Computed values

a Ga vacancy near the interface of pseudomorphic Al0.25Ga0.75N on GaN(0001), 6.2 Å into the GaN from interface 1, the Ga face, (0001), of GaN against Al0.25Ga0.75N, at a site bonded to 4 N by HSE06 (remark: one site in one model; this method missed its lab check) => isotropic N-14 hyperfine coupling of the atom with the most spin (charge state 0) 12.6 MHz